* ordinary Si–Si bond with additional N in the vicinity of the interface of SiO2 with (001) silicon (model 2), 1.9 Å from interface 1 on the Si side: HSE06 hybrid DFT (remark: one site in one model; the defect moves or rebonds away from this site; not checked against measurements) binding energy (positive if bound) relative to a free N atom (charge +1 before and after) 7.94 eV, binding energy (positive if bound) relative to a free N atom (Fermi level at the VBM of Si) 6.60 eV, binding energy (positive if bound) relative to a free N atom (Fermi level at mid-gap of Si) 6.04 eV